Calculated properties

At the DD-RSH-CAM level, Mn in an interstitial position in cubic boron monoarsenide (remark: a lower state may be missing; this method missed its lab check) shows a most positive stable charge state of 2 e and a minimum stable charge q_min of 0.00 e.
According to rev-vdW-DF2, adsorbed C2H5 on Al-terminated NiAl(100) has a shortest interfacial C–Al bond, adsorbate C to surface Al of 2.01 Å, a longest C–H bond in the adsorbed species of 1.11 Å and a d(C–C) in the adsorbate of 1.53 Å.
According to HSE06-D3(BJ)//r2SCAN+rVV10, the ligand transfer F* + AlCl2(CH3) → Cl* + AlFCl(CH3), which hands Cl to a top La atom (originally bonded to 9 F) on (0001) LaF3 (simulation cell with a 1.33 nm² cross-section parallel to the surface) (remark: not checked against measurements) has an adsorption energy before reaction (negative if bound) of -2.32 eV.
At the DFT-r2SCAN level, an O atom (bonded to 3 Ga; 3.72 Å from the defect) at an O vacancy holding one H (charge +1; as H on metal; the missing O was bonded to 1 In and 2 Ga; nearest metals Ga at 1.9 Å, In at 2.2 Å, Ga at 2.3 Å, Ga at 3.1 Å and Ga at 3.7 Å) in amorphous In-Ga-O with In:Ga = 1:2 (remark: not checked against measurements; a learned potential made the glass; without the cell's charged background, about 0.2 eV higher per unit of positive charge; with the core hole its sign may differ) shows an initial-state O 1s core-level binding energy shift relative to the O average in the defect-free film of 0.83 eV and an O 1s binding energy shift in the initial-state approximation, relative to the same atom without the defect of 0.01 eV.
At the rev-vdW-DF2 level, a cluster of 4 W atoms on a WS2 monolayer (best structure from the search, no reaction with the substrate) (remark: the same calculation in r2SCAN+rVV10 missed its lab check; the intact adatom is only metastable; rests on an intact structure that is metastable against reacting with the surface) shows an island binding energy per atom with respect to well-separated adatoms (> 0 if bound) of 3.47 eV and an E_(N−1) + E1 − EN (adsorbed clusters and isolated adatom) of 5.53 eV.
According to DFT-PBEsol, Si diffusion along the [1-210] symmetric tilt boundary with a (10-12) boundary plane in hcp Ru (remark: the same calculation in r2SCAN missed its lab check) has an energy barrier for migration along [1-210] of the pair formed by Si on a Ru site and a Ru vacancy of 2.33 eV, an energy barrier for migration along [10-1-1] of the pair formed by Si on a Ru site and a Ru vacancy of 2.87 eV and a Si interstitial(cy) migration barrier along [1-210] of 0.82 eV.
According to ωB97M-V/C-PCM//B3LYP-D4, the aqueous cleavage of the Si-N bond of Si(NHSiH3)(NH2)2-NHSiH3 (a cluster model of silicon nitride) by H2PO4⁻ (3 further explicit waters, etchant at 1 mol/L, associative path) (remark: this method missed its lab check; ωB97M-V's Si-N barriers are far below those from measured etch rates) has an effective activation Gibbs energy at 25 °C (maximum rise above the lowest preceding minimum, reactants included) of 48.4 kJ/mol and a base-10 logarithm of the per-bond Eyring rate in s⁻¹ at 25 °C and an etchant concentration of 1 mol L⁻¹ of 4.3.
According to PBEsol on r2SCAN+rVV10 geometries, a free-standing (101) film of 6 cation layers cut from tetragonal (P42/nmc) Hf0.5Zr0.5O2 (indexed on a 3.6 × 3.6 × 5.2 Å cell, Hf and Zr in alternate planes, bare, doped with 1 Zn for Hf and 1 O vacancy per 45 Å² cell, dopants in the second cation layer) (remark: the same calculation in r2SCAN+rVV10 missed its lab check; the doped film is only metastable; the doped film is only metastable with the dopants in the middle; includes a rearrangement of a face with the dopants in the middle) has a ΔE_seg from the slab center, negative if favorable of -0.952 eV per Zn.
According to r2SCAN+rVV10//rev-vdW-DF2, the reaction 2 CoCp(CO)2(g) + 1/2 Si2Cl6(g) + 5/2 H2(g) → Co2Si(s) + 2 CpH(g) + 4 CO(g) + 3 HCl(g) (remark: this method missed its lab check, putting depositions too far uphill) has a ΔEel for the reaction of 4.59 eV, a free energy change of the reaction at 200 °C, 1 bar of each gas of 1.57 eV, a free energy change of the reaction at 300 °C, 1 bar of each gas of 0.97 eV and a free energy change of the reaction at 400 °C, 1 bar of each gas of 0.38 eV.
At the HSE06-D3(BJ)//r2SCAN+rVV10 with a CCSD(T) cluster correction level, the etch step (*N)2(*NH)SiH + HF(g) → (*N)2(*NH)SiF + H2(g) (HF replacing H) on β-Si3N4(0001) with surface group densities of 6.0 nm⁻² for NH2 and 6.0 nm⁻² for NH (computational cell spanning 1.50 nm² in the surface plane) (remark: r2SCAN+rVV10 missed its lab check on barriers) shows an E(TS) − E(adsorbed reactants) of 2.05 eV.
According to DFT-HSE06, Li on Ga's site next to O on N's site in wurtzite GaN (P63mc) (charge +1, spin 1, about C1 symmetry, nucleus: N with 3 Ga at 1.95 Å and 1 Li at 2.31 Å, with the most spin, mean of 2 alike) has a p-projected spin magnetization within the atom's PAW sphere of 0.499 electrons.
At the DFT-r2SCAN level, an O atom (bonded to 1 In, 1 Ga and 1 Zn at 1.83 to 2.04 Å) in amorphous InGaZnO_x (In/Ga/Zn molar ratio 3/2/1) (sample 5, generated by quenching, no defect introduced) (remark: such values missed their lab check; a learned potential made the glass) shows a ¹⁷O quadrupole coupling constant (C_Q) of 5.46 MHz and a quadrupolar asymmetry of 0.36.
At the DFT-PBEsol level, the band of the bend of SH bonded to Ge and Hf (the higher in wavenumber of 2 such; one mode per cell) at the reacting site after the step S-H* + HfCl4 → S-HfCl3* + HCl on (2×1)-reconstructed Ge(100) surface with each dimer capped by one SH and one H and all SH on the same side of the row (cell covering 1.3 square nanometres) (remark: not checked against measurements; the product may have lower forms) shows an IR intensity per cell from the dynamic dipole normal to the surface of 0.0 km/mol.
According to optB88-vdW//rev-vdW-DF2, the reaction (CH3)2NNH2* → CH3N(CH2)NH2* + H* on Rh(111) precovered with 1.3 hfac per nm² (1.57 nm² cell, hfac: hexafluoroacetylacetonate) (remark: the same calculation in rev-vdW-DF2 missed its lab check on clean surfaces' barriers) has an activation energy from the adsorbed reactant of 0.80 eV.
At the PBEsol ΔSCF on r2SCAN+rVV10 geometries level, an N atom (bonded to N and C, and to Si of the surface) of intact adsorbed benzotriazole on bare CoSi2(111), ending in a Si-Co-Si trilayer (coverage 0.91 per nm²) (remark: not checked against measurements) shows a core-level N 1s binding-energy shift (relative to N bonded to N and C in gaseous benzotriazole, after adding the adsorbate-free surface's work function) of 0.07 eV.
According to DFT-HSE06, a complex of a Mg atom occupying a Si lattice site and the C self-interstitial in 4H-carborundum (quasi-cubic (k) Si site, total magnetic moment 1 μB for q = +1 and 0 μB for q = 0, metastable configuration for q = 0) (remark: it has rearranged away from the named sites) has an E(+/0) - E_VBM of 1.16 eV and a donor ionization energy (+/0) of 1.99 eV.